Calculated properties

Compound  Space group  Case  Functional  Remark  Result
H4 Li2 Pd1  I4/mmm  +1.5% biaxial strain in the (001) plane  HSE06@PBE  -  calculated Eg (direct) 3.300 eV
Pb8SSe5Te2  Pm  -  DFT (LDA)  doubtful: the gap is so narrow that the bands may be inverted  me* 0.17 m0
Mo2GaC MAX phase  P63/mmc  +2.4% biaxial strain in the (0001) plane, other dimensions held  r2SCAN+rVV10  -  DOS within ~0.2 eV of EF 0.568 states/eV per atom
Cs2 F6 Ga1 Na1  Fm-3m  -  PBE+D3(BJ)  -  νH 0.287; polycrystalline longitudinal sound velocity 3.728 km/s; speed of sound (shear waves, polycrystal) 2.038 km/s; θD from elastic constants 264.4 K